DFT results

zinc-blende aluminum arsenide (F-43m), beryllium incorporated on the aluminum sublattice next to tellurium incorporated on the arsenic sublattice (Be_Al–Te_As), charge 0, atom: Be with 3 As at 2.27 Å and 1 Te at 2.54 Å, part of the defect
functional: r²SCAN ΔSCF
remark: such values missed their lab check, which had only other elements; one k-point can split like atoms by about 0.3 eV; functionals differ on Be's initial-state shifts
Be 1s initial-state CLS vs. Be_Al (q = -1): 0.50 eV